PaTcPO [P4/nmm]; r²SCAN; magnetic moment at the Pa site: 0.53 μB; magnetic moment at the Tc site: -0.06 μB
CsCaTbBr6 [P-31c, no. 163]; r2SCAN+rVV10; average volume per atom: 40.2 A^3/atom
Y2CoGa2 [C2/m, no. 12]; r²SCAN; computed E_gap: 0.00 eV
SrZn5 [Cmcm]; r²SCAN; Sr 4d PDOS at EF (states/eV/Sr atom): 0.72; Zn 3d PDOS at EF (states/eV/Zn atom): 0.007